First-principles data

Within Stillinger-Weber (force field), Zn$_{5}$S$_{3}$Te$_{2}$ (space group C2) (+3% uniaxial strain along [010]) is found to have a strain energy of 4.691 meV per atom and a σ (uniaxial, tension positive) of 2.162 GPa. Within PET-OMAD-S (machine-learned potential), gamma-TaNO (+1% biaxial strain in the (001) plane) is found to have a strain energy of 3.985 meV per atom and a mean in-plane normal stress in the tension-positive convention of 4.718 GPa. Within PET-OMat-S+D3(BJ) (machine-learned potential), MoSTe (space group R3m) (+2.4% biaxial strain in the (0001) plane) is found to have a strain energy of 15.96 meV per atom and a mean in-plane normal stress in the tension-positive convention of 5.112 GPa. Within DFT-PBE, spinel CdGa2O4 (space group Fd-3m) (-1% uniaxial strain along [110]) is found to have a strain energy of 0.716 meV per atom and a σ (uniaxial, tension positive) of -1.622 GPa. Within SevenNet-l3i5 (machine-learned potential), In$_{2}$GaPAs$_{2}$ (space group Cm) (+2% biaxial strain in the (001) plane) is found to have a strain energy of 6.416 meV per atom and a mean in-plane normal stress in the tension-positive convention of 1.909 GPa. InScZnO$_{4}$ (space group R3m) (-1.5% uniaxial strain along [1-100]) was studied in MACE-MPA-0+D3(BJ) (machine-learned potential), where its strain energy equals 1.167 meV per atom and its σ (uniaxial, tension positive) equals -1.901 GPa. GeSi$_{5}$ (space group Cm) (+2.4% biaxial strain in the (001) plane) was studied in PET-OMAD-S (machine-learned potential), where its strain energy equals 13.35 meV per atom and its mean in-plane normal stress in the tension-positive convention equals 3.897 GPa. Within DFT-PBE, Ti$_{2}$N$_{2}$O (space group Cmc2$_{1}$) (-1% uniaxial strain along [100]) is found to have a strain energy of 0.558 meV per atom and a σ (uniaxial, tension positive) of -1.053 GPa. Within WC, SnGe$_{3}$Se$_{4}$ (space group C2/m) (+0.5% biaxial strain in the (001) plane) is found to have a strain energy of 0.418 meV per atom and a mean in-plane normal stress in the tension-positive convention of 0.567 GPa. Within rigid-ion Morse (force field), MgZnO2 (space group P-4m2) (-0.8% biaxial strain in the (110) plane) is found to have a strain energy of 0.345 meV per atom and a mean in-plane normal stress in the tension-positive convention of -0.596 GPa. Within GFN1-xTB (tight binding), Ga$_{2}$Al$_{2}$P$_{3}$As (space group Pm) (+3.6% uniaxial strain along [100]) is found to have a strain energy of 8.258 meV per atom and a σ (uniaxial, tension positive) of 3.363 GPa. Li$_{3}$LaBi$_{2}$ (space group P$\bar{3}$m1) (+2% biaxial strain in the (0001) plane) was studied in PET-OMat-S (machine-learned potential), where its strain energy equals 4.796 meV per atom and its mean in-plane normal stress in the tension-positive convention equals 1.505 GPa. Within PBE+D3(BJ), WMoSe$_{4}$ (space group P$\bar{6}$m2) (-0.75% biaxial strain in the (0001) plane) is found to have a strain energy of 1.695 meV per atom and a mean in-plane normal stress in the tension-positive convention of -1.752 GPa. TaNbO$_{5}$ (space group P2$_{1}$/m) (+3% biaxial strain in the (001) plane, other dimensions held) was studied in PET-OMAD-S (machine-learned potential), where its strain energy equals 36.12 meV per atom and its mean in-plane normal stress in the tension-positive convention equals 13.43 GPa. PtNi$_{3}$GeSi$_{3}$ (space group Pm) (+2.4% biaxial strain in the (010) plane, other dimensions held) was studied in PET-OMat-S (machine-learned potential), where its strain energy equals 15.12 meV per atom and its mean in-plane normal stress in the tension-positive convention equals 7.166 GPa. GeSi2 (space group P-3m1) (-3.6% biaxial strain in the (0001) plane, other dimensions held) was studied in DFT-r2SCAN, where its strain energy equals 42.47 meV per atom and its mean in-plane normal stress in the tension-positive convention equals -9.731 GPa. Within Stillinger-Weber (force field), CdZn$_{2}$S$_{3}$ (space group P3m1) (-1.2% uniaxial strain along [1-100]) is found to have a strain energy of 0.969 meV per atom and a σ (uniaxial, tension positive) of -1.189 GPa. Within LDA (VWN), Al3AsSb2 (space group P3m1) (+1.5% biaxial strain in the (11-20) plane) (remark: doubtful: it includes the strain energy of another functional's geometry) is found to have a strain energy of 16.31 meV per atom. Within DFT-PBEsol, baddeleyite-type NbNO (+1.5% biaxial strain in the (001) plane) is found to have a strain energy of 6.803 meV per atom and a mean in-plane normal stress in the tension-positive convention of 7.073 GPa. rhombohedral germanium telluride (-1.2% uniaxial strain along [0001]) was studied in RPBE, where its strain energy equals 0.405 meV per atom and its σ (uniaxial, tension positive) equals -0.256 GPa. Within PET-OMat-S (machine-learned potential), V$_{2}$CN (space group P4/mmm) (-2.4% biaxial strain in the (110) plane, other dimensions held) is found to have a strain energy of 26.24 meV per atom and a mean in-plane normal stress in the tension-positive convention of -21.05 GPa. CaZn$_{3}$O$_{4}$ (space group Amm2) (+2% biaxial strain in the (010) plane, other dimensions held) was studied in DFT-r2SCAN (remark: doubtful), where its strain energy equals 9.297 meV per atom. Within DFT-PBE, BaTe3 (space group P-421m) (+2.4% uniaxial strain along [100]) is found to have a strain energy of 1.510 meV per atom and a σ (uniaxial, tension positive) of 0.554 GPa. B4 magnesium oxide (+3% biaxial strain in the (11-20) plane, other dimensions held) was studied in PET-OMat-S (machine-learned potential), where its strain energy equals 15.84 meV per atom and its mean in-plane normal stress in the tension-positive convention equals 6.617 GPa. Within MACE-MPA-0 (machine-learned potential), MnCoAl$_{2}$ (space group P4/mmm) (+1.2% biaxial strain in the (110) plane) is found to have a strain energy of 2.117 meV per atom and a mean in-plane normal stress in the tension-positive convention of 2.287 GPa. Within PBE+D3(BJ), alpha-titanium nitride bromide (space group Pmmn) (-0.75% biaxial strain in the (001) plane) is found to have a strain energy of 1.545 meV per atom and a mean in-plane normal stress in the tension-positive convention of -1.765 GPa. Within MACE-MPA-0 (machine-learned potential), CeC$_{3}$O$_{6}$H$_{3}$ (space group R3m) (-1% biaxial strain in the (0001) plane) is found to have a strain energy of 0.892 meV per atom and a mean in-plane normal stress in the tension-positive convention of -1.379 GPa. Within MACE-MPA-0 (machine-learned potential), Mg$_{2}$ScTa (space group Pmm2) (+2% biaxial strain in the (001) plane, other dimensions held) is found to have a strain energy of 8.043 meV per atom and a mean in-plane normal stress in the tension-positive convention of 2.991 GPa. W$_{3}$Mo$_{5}$ (space group C2) (+1.2% biaxial strain in the (001) plane) was studied in DFT-PBEsol (remark: doubtful), where its strain energy equals 6.332 meV per atom. MoVC$_{2}$ (space group Pmma) (+1.5% biaxial strain in the (010) plane) was studied in PET-MAD-S 1.6 (machine-learned potential), where its strain energy equals 9.027 meV per atom and its mean in-plane normal stress in the tension-positive convention equals 9.531 GPa. Within DFT-PBEsol, enargite-type copper thiophosphate (+4.5% shear strain between [100] and [001]) is found to have a strain energy of 3.692 meV per atom and a σ$_{shear}$ of 1.562 GPa. Zr$_{4}$WC$_{5}$ (space group R$\bar{3}$m) (+2% biaxial strain in the (0001) plane, other dimensions held) was studied in PET-OMAD-S (machine-learned potential), where its strain energy equals 16.76 meV per atom and its mean in-plane normal stress in the tension-positive convention equals 10.71 GPa.